First-principles data

| Compound | Symmetry | Case | Theory | Remark | Result |
|---|---|---|---|---|---|
| amorphous In-Ga oxide (In:Ga = 2:1) | - | O atom (bonded to 3 In and 1 Ga; 2.60 Å from the defect) at an O vacancy holding two H (charge +2; as one H on metal and a hydroxyl; the missing O was bonded to 2 In and 2 Ga; nearest metals Ga at 1.9 Å, In at 2.2 Å, In at 2.3 Å, Ga at 3.3 Å and Ga at 3.5 Å) | r²SCAN | such values missed their lab check; a learned potential made the glass | C_Q(¹⁷O) -2.75 MHz; ηQ 0.36 |
| monoclinic HfO2(010) slab contacted on both sides by TiN(001) | - | O atom (bonded to 1 Si at 1.68 Å, 2 Hf at 2.18 to 2.26 Å and 1 Ti at 2.34 Å; bonded to the added Si; 2.3 Å into the monoclinic HfO2(010) from the electrode's outer plane) at Si on Hf's site (3.1 Å into the monoclinic HfO2(010) from the electrode's outer plane) in a stack | LAK ΔSCF on r²SCAN geometries | atoms' shifts narrowly missed their lab check; one small model of the interface; the stack has a lower, rebuilt form; includes a wider rearrangement of the stack; the shift's zero is unsure by a few tenths of an eV | O 1s binding energy minus its mean over atoms 3 to 5.5 Å from the metal in monoclinic HfO2(010) without the defect 1.53 eV |
| HfOF2 (amorphous) | - | ligand transfer F* + HCl → Cl* + HF, which hands Cl to a top Hf atom (originally bonded to 6 F), periodic surface cell, 1.39 nm² in area | r²SCAN+rVV10 | not checked against measurements; one site of one small amorphous model | pre-reaction adsorption energy, negative for a bound state -0.58 eV; ΔE (separated reactants → separated products) 0.26 eV; energy of the adsorbed products relative to the separated reactants, before desorption -0.11 eV; energy to desorb the gaseous product 0.37 eV |
| amorphous In-Ga oxide (In:Ga = 1:1) | - | O atom (of a hydroxyl; neighbours Ga at 1.90 Å (which has 5 O), In at 2.08 Å (5 O); H at 0.966 Å; 0.97 Å from the defect) at interstitial H (charge +1; as a hydroxyl; nearest metals In at 2.5 Å, Ga at 2.5 Å, Ga at 2.7 Å, Ga at 3.1 Å and Ga at 3.1 Å) | LAK on r²SCAN geometries | such values missed their lab check; a learned potential made the glass; includes a lasting rearrangement of the glass; the sign means little, as η is near 1 | C_Q(¹⁷O) -7.08 MHz; ηQ 0.77 |
| gaseous CoCp(CO)(thf) | - | name: carbonyl(cyclopentadienyl)(tetrahydrofuran)cobalt | PBE0-D3(BJ)//ωB97X-D3(BJ) | not checked against measurements | anion VDE (anion is a weakly bound complex of fragments) 1.53 eV |
| theta-Al2O3 | C2/m | F on O's site next to F on O's site, charge -1, spin 1/2, on the O site with 3 Al at a mean 1.83 Å and the O site with 3 Al at a mean 1.79 Å, about C1 symmetry, nucleus: F with 3 Al at 1.96 to 2.02 Å and 1 F at 2.14 Å, part of the defect, 1.98 Å from the atom with the most spin | r²SCAN on HSE06 geometries | in a test radical the isotropic part was over 25% off the all-electron value | isotropic ¹⁹F hyperfine coupling constant 181 MHz; anisotropic hf coupling A_aniso of ¹⁹F (A∥ = A_iso + 2A_aniso) 24.4 MHz |
| F transfer to the surface (MoF5* → MoF4* + F*) on the Si-terminated Mo3Si(110) slab with a preadsorbed I layer of 5.2 atoms nm⁻² | - | slab area 1.35 × 10⁻¹⁴ cm² per cell | r²SCAN+rVV10//rev-vdW-DF2 | the same calculation in rev-vdW-DF2 missed its lab check on clean surfaces' barriers | forward barrier Ea,fwd, referenced to the adsorbed reactant 0.48 eV; apparent activation energy relative to the gas-phase reactant -2.05 eV; TS energy shift, covered minus clean surface, gas-referenced 0.84 eV |
| a bilayer of GaSe-type In2SeTe (Se-In-In-Te from the bottom) on GaSe-type In2SeTe (Te-In-In-Se from the bottom) sliding from AbbA BaaB to AbbA CbbC stacking | - | sites lettered from the bottom, anions in capitals | r²SCAN+rVV10 | not checked against measurements | lattice constant set equal to that of the freestanding monolayer 4.154 Å; magnitude of the electrostatic potential step across a lone GaSe-type In2SeTe layer on this lattice 0.290 V; interlayer binding energy (in AbbA CbbC stacking) 15.07 meV/Å²; barrier to slide out of AbbA CbbC stacking 26.72 meV per unit cell; sliding barrier per area (out of AbbA CbbC stacking) 1.788 meV/Å²; sliding barrier per unit cell out of AbbA BaaB stacking 22.74 meV per unit cell |
| β-gallium sesquioxide | - | gallium vacancy adjacent to beryllium replacing gallium, charge -1, spin 1/2, on the Ga site with 4 O at a mean 1.84 Å and the Ga site with 6 O at a mean 2.00 Å, about C1 symmetry, nucleus: O with 1 O at 1.30 Å and 1 Ga at 1.97 Å, 1.3 Å from the atom with the most spin | HSE | this charge is never the stable one; the ground state is unsure | ¹⁷O isotropic hyperfine coupling constant -44.3 MHz; A_dip(¹⁷O) (A∥ = A_iso + 2A_dip) -78.6 MHz; e²qQ/h for ¹⁷O -13.6 MHz; quadrupolar asymmetry parameter ηQ 0.70; net spin within the atom's Voronoi cell 0.443 electrons; Ns↑ − Ns↓ in the atom's PAW sphere 0.008 electrons |
| titanium trialuminide (Al3Ti) | I4/mmm | freestanding [001]-oriented nanowire, 1.06 nm in diameter,, D0₂₂ phase, 48 atoms per 1D unit cell, Al36Ti12 | RPBE on rescaled r²SCAN geometries | partly reconstructed from the ideal cut; functionals differ widely on its moments | N(EF) 0.434 states/(eV atom) |
| monoclinic zirconium(IV) oxide | P21/c | interstitial hydrogen adjacent to chlorine replacing oxygen, charge -1, spin 1/2, on the O site with 3 Zr at a mean 2.09 Å, about C1 symmetry, nucleus: O with 4 Zr at 2.12 to 2.27 Å, 2.12 Å from the atom with the most spin | HSE | - | ¹⁷O HFC principal value Aii (lowest in magnitude) 6.47 MHz; oxygen-17 hyperfine interaction tensor eigenvalue with the middle absolute value 8.79 MHz; largest-magnitude principal value of the ¹⁷O hyperfine tensor -10.9 MHz; core contribution to the ¹⁷O Fermi contact term 2.93 MHz |
| 4H-SiC | P63mc | vanadium (V, which isn't a vacancy) on Si's site next to interstitial F, 4H polytype, charge -2, spin 1, on the hexagonal site of Si, about Cs symmetry | PBEsol on HSE06 geometries | - | integrated spin density summed over all C sites 0.07 electrons; integrated spin density summed over all F sites 0.04 electrons; integrated spin density summed over all Si sites 0.24 electrons; integrated spin density summed over all V sites 1.65 electrons |
| Ni2Al3 | P-3m1 | Cr migration by the vacancy mechanism, on Al's site, paired with a vacancy of Al | PBEsol on r²SCAN geometries | the same calculation in r2SCAN missed its lab check; an upper bound | activation energy of diffusion at a fixed vacancy concentration 0.55 eV |
| wurtzite aluminium nitride | P63mc | zirconium replacing aluminum adjacent to boron replacing aluminum, charge -1, Cs symmetry, local vibrational mode: the highest of 2, mainly a stretch of N-B | r²SCAN | - | KE(defect B)/KE(mode) 0.62; squared amplitude of the normalised mass-weighted eigenvector on one N atom at a distance of 1.44 Å from the defect B 0.34; angle of the mode eigenvector to the crystallographic c axis at the defect's boron atom 9 degrees |
| P21/c-phase ZrO2 with 3.12% of the cation sites taken by Y and 1.56% of the anion sites taken by H | - | fully relaxed, single Zr31YO63H SQS | HSE06 on r²SCAN+rVV10 geometries | not checked against measurements | HOMO offset relative to the polar orthorhombic Pca2_1 phase, with levels aligned at the anions 0.00 eV; E_CBM − E_CBM(polar Pca21 phase), aligned at the anions -0.22 eV |
| elemental rhodium (Rh) | Fm-3m | cleavage fracture on a (111) plane decorated with Co_Rh substitutional defects, 4.0 Co atoms/nm² (1 per 4 primitive in-plane cells), charge-neutral supercell, cleavage plane between atomic layers 2.19 Å apart, Co in the crystal prior to cleavage | r²SCAN | r2SCAN probably overstates the clean faces' magnetism | q_Bader(Co) 0.52 e; shortest cobalt-rhodium distance 2.66 Å; Co magnetic moment 2.28 μ_B; out-of-plane expansion at the sheet -0.01 Å |
| ordered Mg0.125Zn0.875Se | F-43m | iridium replacing magnesium, ordered alloy | HSE | - | d_min(Ir–Se), q = -1 2.43 Å; off-center distance of the Ir dopant, charge state -1 0.30 Å |
| Ge(100)-(2×1) slab, one OH plus one H per dimer, every OH on the same row side, after Cl substitution of 1.6 OH per square nanometre | - | reaction OH(surface) + HCl(g) → Cl(surface) + H2O(g), periodic surface cell, 1.28 nm² in area | rev-vdW-DF2//r²SCAN+rVV10 | r2SCAN+rVV10 missed its lab check on metals | average reaction energy from zero to this coverage -0.62 eV; mean energy of reaction for raising the coverage from 0.8 per nm² to this value -0.62 eV |
| gaseous ZrF3(NH2) | - | name: amidotrifluorozirconium | binary-encounter-Bethe (BEB) theory on G0W0 levels//ωB97X-D3(BJ) | not checked against measurements | kiz (Maxwellian, Te = 2 eV) 9.3e-17 m³/s; kiz (Maxwellian, Te = 3 eV) 9.8e-16 m³/s; kiz (Maxwellian, Te = 5 eV) 8.2e-15 m³/s; kiz (Maxwellian, Te = 10 eV) 5.2e-14 m³/s |
| gaseous Co(acac)(C4H6)⁺ | - | quartet, cation of: (acetylacetonato)(butadiene)cobalt | ωB97X-D3(BJ) | a ground state's spin is unsure | Co Hirshfeld charge 0.46 e; stockholder (Hirshfeld) charge of the coordinated acetylacetonate 0.03 e; Hirshfeld charge on the butadiene ligand 0.51 e; Hirshfeld spin density on Co 2.61; acetylacetonato ligand Hirshfeld spin population 0.27; Hirshfeld spin population on the butadiene ligand 0.13 |
| (Ga, Gd) co-doped layered hexagonal AlN with 8.33% Ga and 8.33% Gd on the cation sites, layers held flat | - | fully relaxed, single Al40Ga4Gd4N48 SQS | r²SCAN | not checked against measurements | relative energy (wurtzite phase = 0) 273.7 meV per formula unit |
| ordered Hf0.5Zr0.5O2 | Pc | sulfur replacing oxygen, polar orthorhombic phase, Hf and Zr in alternate (001) planes, charge -1, spin 1/2, on the O site with 1 Hf and 2 Zr at a mean 2.11 Å, about C1 symmetry, nucleus: O with 2 Zr at 2.01 to 2.28 Å and 1 Hf at 2.07 Å, 2.28 Å from the atom with the most spin | HSE | - | ¹⁷O HFC principal value Aii (lowest in magnitude) -2.00 MHz; oxygen-17 hyperfine interaction tensor eigenvalue with the middle absolute value -2.89 MHz; largest-magnitude principal value of the ¹⁷O hyperfine tensor -9.16 MHz; core contribution to the ¹⁷O Fermi contact term 0.65 MHz |
| chemisorbed atomic N adlayer on mixed Al/Cu-terminated θ-CuAl2(101) | - | slab area 1.41 × 10⁻¹⁴ cm² per cell | r²SCAN+rVV10//rev-vdW-DF2 | not checked against measurements; the surface itself rearranges; lies above a mixture of thinner and denser layers in rev-vdW-DF2 | E_form per adsorbate (mean, 8.5 nm⁻², N2(g) reference) -1.14 eV |
| (111) SrF2 surface | - | reaction Sr(CF3COO)* + F* + CF3COOH(g) → Sr(CF3COO)2* + HF(g) at a top Sr atom (originally bonded to 7 F), periodic surface cell, 1.29 nm² in area | HSE06-D3(BJ)//r²SCAN+rVV10 | not checked against measurements | reaction energy for uptake of the ligand -0.18 eV |